According to r²SCAN, a (001)-oriented Pt$_8$Sn surface [I4/mmm, tetragonal] (5.9-Å-thick slab) has a mean distance to the nearest neighbour of 2.746 Å, a distance between the film's outermost nuclei of 4.459 Å and a shortest distance between two atoms of 2.723 Å.
According to r²SCAN, a (110)-oriented RhCu$_5$ surface [P4/mmm, tetragonal] (7.3-Å-thick slab) has a mean distance to the nearest neighbour of 2.483 Å, a distance between the film's outermost nuclei of 5.565 Å and a shortest distance between two atoms of 2.463 Å.
According to r²SCAN, a (010)-oriented La$_6$Ru$_2$Zn surface [C2/m, monoclinic] (7.8-Å-thick slab) has a mean distance to the nearest neighbour of 2.704 Å, a distance between the film's outermost nuclei of 5.539 Å and a shortest distance between two atoms of 2.330 Å.
At the r²SCAN level, a (101)-oriented FeIn$_2$Se$_4$ surface [I$\bar{4}$2m, tetragonal] (5.1-Å-thick slab) shows a mean distance to the nearest neighbour of 2.510 Å, a distance between the film's outermost nuclei of 3.683 Å and a shortest distance between two atoms of 2.470 Å.
According to HSE, the (100) surface of Ca2SnO4 [Pbam] (5.7 Å film) has a mean distance to the nearest neighbour of 2.100 Å, a distance between the film's outermost nuclei of 4.891 Å and a shortest distance between two atoms of 1.966 Å.
According to r²SCAN, the (100) surface of TaAu5 [C2/m] (11.9 Å film) has a mean distance to the nearest neighbour of 2.802 Å, a distance between the film's outermost nuclei of 10.06 Å and a shortest distance between two atoms of 2.769 Å.
According to r²SCAN, a (100)-oriented UBC surface [Cmcm, orthorhombic] (3.6-Å-thick slab) has a mean distance to the nearest neighbour of 1.800 Å, a distance between the film's outermost nuclei of 1.626 Å and a shortest distance between two atoms of 1.590 Å.
According to r²SCAN, a (110)-oriented MgGa$_2$ surface [I4/mmm, tetragonal] (8.6-Å-thick slab) has a mean distance to the nearest neighbour of 2.822 Å, a distance between the film's outermost nuclei of 6.609 Å and a shortest distance between two atoms of 2.691 Å.
At the r²SCAN level, the (11-20) facet of SrHfB2C2 [P-3m1] (5.9 Å film) shows a mean distance to the nearest neighbour of 1.969 Å, a distance between the film's outermost nuclei of 6.234 Å and a shortest distance between two atoms of 1.599 Å.
According to r²SCAN, a (11$\bar{2}$0)-oriented BaMg$_2$Zn$_2$Ge$_2$ surface [R$\bar{3}$m, rhombohedral] (11.2-Å-thick slab) has a mean distance to the nearest neighbour of 2.743 Å, a distance between the film's outermost nuclei of 9.374 Å and a shortest distance between two atoms of 2.511 Å.
According to r²SCAN, a (10$\bar{1}$0)-oriented MgVN$_2$ surface [R$\bar{3}$m, rhombohedral] (4.2-Å-thick slab) has a mean distance to the nearest neighbour of 1.894 Å, a distance between the film's outermost nuclei of 3.321 Å and a shortest distance between two atoms of 1.747 Å.
At the r²SCAN level, a (100)-oriented Na$_2$PtTe$_2$ surface [Cmc2$_1$, orthorhombic] (7.8-Å-thick slab) shows a mean distance to the nearest neighbour of 2.773 Å, a distance between the film's outermost nuclei of 7.255 Å and a shortest distance between two atoms of 2.592 Å.
At the GGA-PBEsol level, a (110)-oriented Ti$_2$Cr$_2$C$_3$ surface [C2/m, monoclinic] (11.3-Å-thick slab) shows a mean distance to the nearest neighbour of 1.957 Å, a distance between the film's outermost nuclei of 10.32 Å and a shortest distance between two atoms of 1.890 Å.
According to HSE, a (010)-oriented Al$_5$NAs$_4$ surface [Cm, monoclinic] (3.8-Å-thick slab) has a mean distance to the nearest neighbour of 2.158 Å, a distance between the film's outermost nuclei of 3.093 Å and a shortest distance between two atoms of 1.800 Å.
At the r²SCAN level, a (110)-oriented Ga$_2$AsBi surface [I$\bar{4}$2d, tetragonal] (10.6-Å-thick slab) shows a mean distance to the nearest neighbour of 2.520 Å, a distance between the film's outermost nuclei of 9.142 Å and a shortest distance between two atoms of 2.417 Å.
According to GGA-PBEsol, a (100)-oriented BaPb$_2$F$_5$I surface [P4/nmm, tetragonal] (6.0-Å-thick slab) has a mean distance to the nearest neighbour of 2.379 Å, a distance between the film's outermost nuclei of 6.319 Å and a shortest distance between two atoms of 2.148 Å.
According to r²SCAN, a (010)-oriented FePd$_2$Ni$_6$ surface [C2/m, monoclinic] (5.3-Å-thick slab) has a mean distance to the nearest neighbour of 2.446 Å, a distance between the film's outermost nuclei of 3.741 Å and a shortest distance between two atoms of 2.387 Å.
At the HSE level, a (001)-oriented LaAl$_3$O$_6$ surface [C2/c, monoclinic] (5.4-Å-thick slab) shows a mean distance to the nearest neighbour of 1.765 Å, a distance between the film's outermost nuclei of 5.516 Å and a shortest distance between two atoms of 1.687 Å.
According to GGA-PBEsol, a (10$\bar{1}$0)-oriented Ni$_7$Cu$_2$ surface [P$\bar{6}$2m, hexagonal] (5.9-Å-thick slab) has a mean distance to the nearest neighbour of 2.360 Å, a distance between the film's outermost nuclei of 4.038 Å and a shortest distance between two atoms of 2.315 Å.
According to GGA-PBEsol, a film, in (010) orientation, of La$_3$RuSn (approximately 7 Å thick, indexed in the ordered unit cell, with Lu on the outermost La sites) has a mean distance to the nearest neighbour of 2.571 Å, a height between the outermost atoms of 5.615 Å and a distance from a replaced site to the nearest atom of the rest of the film of 2.656 Å.
At the GGA-PBEsol level, a (101)-oriented RbCo$_2$Se$_2$ surface [I4/mmm, tetragonal] (11.0-Å-thick slab) shows a mean distance to the nearest neighbour of 2.489 Å, a distance between the film's outermost nuclei of 10.10 Å and a shortest distance between two atoms of 2.196 Å.
According to GGA-PBEsol, a (110)-oriented Co$_2$AgAl$_3$ surface [P4/mmm, tetragonal] (4.0-Å-thick slab) has a mean distance to the nearest neighbour of 2.490 Å, a distance between the film's outermost nuclei of 2.115 Å and a shortest distance between two atoms of 2.421 Å.
At the HSE level, a (11$\bar{2}$0)-oriented RaO surface [P6$_3$/mmc, hexagonal] (7.8-Å-thick slab) shows a mean distance to the nearest neighbour of 2.627 Å, a distance between the film's outermost nuclei of 6.304 Å and a shortest distance between two atoms of 2.627 Å.
According to GGA-PBEsol, a (10$\bar{1}$0)-oriented NbCo$_2$ surface [P6$_3$/mmc, hexagonal] (4.1-Å-thick slab) has a mean distance to the nearest neighbour of 2.373 Å, a distance between the film's outermost nuclei of 2.763 Å and a shortest distance between two atoms of 2.289 Å.
At the r²SCAN level, the (100) surface of AgCu4Al2 [I4/mmm] (7.5 Å film) shows a mean distance to the nearest neighbour of 2.495 Å, a distance between the film's outermost nuclei of 5.971 Å and a shortest distance between two atoms of 2.425 Å.
According to r²SCAN, a (11$\bar{2}$0)-oriented Y$_2$C electride surface (8.9-Å-thick slab) has a mean distance to the nearest neighbour of 2.340 Å, a distance between the film's outermost nuclei of 7.196 Å and a shortest distance between two atoms of 2.285 Å.
According to r²SCAN, the (001) surface of Ni3Bi2Te2 [C2/m] (11.5 Å film) has a mean distance to the nearest neighbour of 2.580 Å, a distance between the film's outermost nuclei of 9.207 Å and a shortest distance between two atoms of 2.441 Å.
According to r²SCAN, a (11$\bar{2}$0)-oriented CoCu$_3$In$_6$ surface [P3m1, trigonal] (8.9-Å-thick slab) has a mean distance to the nearest neighbour of 2.626 Å, a distance between the film's outermost nuclei of 7.249 Å and a shortest distance between two atoms of 2.551 Å.
According to GGA-PBEsol, the (010) surface of La2NiGaSi2 [Imm2] (4.2 Å film) has a mean distance to the nearest neighbour of 2.476 Å, a distance between the film's outermost nuclei of 3.112 Å and a shortest distance between two atoms of 2.225 Å.
According to r²SCAN, the (001) surface of Nb6Mo5Cu [Immm] (13.5 Å film) has a mean distance to the nearest neighbour of 2.708 Å, a distance between the film's outermost nuclei of 11.29 Å and a shortest distance between two atoms of 2.641 Å.
At the r²SCAN level, the (100) surface of Y3Sc2InN6 [C2/m] (5.0 Å film) shows a mean distance to the nearest neighbour of 2.269 Å, a distance between the film's outermost nuclei of 3.478 Å and a shortest distance between two atoms of 2.145 Å.
At the r²SCAN level, the (10-10) surface of Mg3Y3RhPd2 [P-62m] (6.3 Å film) shows a mean distance to the nearest neighbour of 2.769 Å, a distance between the film's outermost nuclei of 4.853 Å and a shortest distance between two atoms of 2.650 Å.